Calculations on Mg on Hf's site next to a vacancy of O in HfZrO4 (space group Pc) (polar orthorhombic phase, Hf and Zr in alternate (001) planes, charge -1, spin 1/2, on the O site with 2 Hf and 1 Zr at a mean 2.11 Å, about C1 symmetry, nucleus: Zr with 7 O at 2.04 to 2.28 Å, 3.54 Å from the atom with the most spin) with DD-PBE0 on HSE06 geometries (remark: the isotropic part is numerically unsure by about 3 MHz; the isotropic part lacks core polarization) yield an a_iso(⁹¹Zr) of -13.3 MHz.
With r²SCAN on HSE06 geometries, we obtain for Pd on the Zr site (Pd_Zr) in baddeleyite (ZrO2) (charge +2, spin 1, about C1 symmetry, nucleus: Zr with 7 O at 2.03 to 2.33 Å, 2.33 Å from the atom with the most spin) (remark: hardly checked against measurements for such a metal; a lower, rearranged state exists; the isotropic part is numerically unsure by about 3 MHz; the isotropic part lacks core polarization; in a test radical the isotropic part was over 25% off the all-electron value) an a_iso(⁹¹Zr) of 8.15 MHz.
Calculations on Zr on Hf's site next to a vacancy of O in monoclinic HfO2 (space group P21/c) (charge +1, spin 1/2, on the O site with 3 Hf at a mean 2.08 Å, about C1 symmetry, nucleus: Zr with 6 O at 2.03 to 2.24 Å, part of the defect and with the most spin) with r²SCAN on HSE06 geometries (remark: the isotropic part is numerically unsure by about 3 MHz; the isotropic part lacks core polarization; in a test radical the isotropic part was over 25% off the all-electron value) yield an a_iso(⁹¹Zr) of -85.2 MHz.
Calculations on a N–F defect pair (N_O–F_O) in ZrSiO4 (space group I41/amd) (charge +1, spin 1/2, about Cs symmetry, nucleus: Zr with 6 O at 2.05 to 2.25 Å, 1 N at 2.30 Å and 1 F at 2.34 Å, 2.3 Å from the atom with the most spin) with DD-PBE0 on HSE06 geometries (remark: the isotropic part is numerically unsure by about 3 MHz; the isotropic part lacks core polarization) yield an a_iso(⁹¹Zr) of 8.43 MHz.
With PBEsol on HSE06 geometries, we obtain for a Zr–S defect pair (Zr_Si–S_O) in alpha-quartz SiO2 (space group P3221) (charge -1, spin 1/2, about C1 symmetry, nucleus: Zr with 3 O at 1.97 to 2.00 Å and 1 S at 2.47 Å, part of the defect and with the most spin) (remark: hardly checked against measurements for such a metal; much of the isotropic part may be the PAW potential's error; the isotropic part is numerically unsure by about 3 MHz; the orbital term is left out, and may be large; the isotropic part lacks core polarization) an a_iso(⁹¹Zr) of -205 MHz.